Task: estimate the r2SCAN+rVV10 result for the band of the Hf-Cl stretch of Cl bonded to Hf (2 modes per cell) at the reacting site after the step O-HfCl3* + H2Se → O-HfCl2(SeH)* + HCl (earlier: HfCl4 binds at O-H and loses Cl as HCl) on hydroxylated α-cristobalite SiO₂(101) (single silanols, 4.9 OH/nm²) (in-plane cell area of 1.6 nm²) (remark: such values missed their lab check in r2SCAN+rVV10; the product may have lower forms; less sure, as it couples to atoms that were held).
Answer: harmonic band position averaged over modes with intensities as weights 359 cm-1 and harmonic frequency of the deuterated isotopologue (D replacing H) 358 cm-1